DFT results

formula; space group; system; functional; remark; result
MnB2; P6/mmm, no. 191; Fe-for-Mn substitution, 1 in every 8 substituted; PBE; not the ground state; "DOS near EF (about ±0.4 eV) 0.406 states/eV per atom; DOS spin polarization near EF -4.44 %; M_tot per cell 14.19 μ_B; largest atomic spin magnetic moment 1.851 μ_B"
W2MoSi6; Fmmm, no. 69; neutral Si-site vacancy (next to 3 Mo, 5 Si and 2 W), supercell size: 27 atoms; r2SCAN; -; DOS near EF (about ±0.4 eV) 0.332 states/eV per atom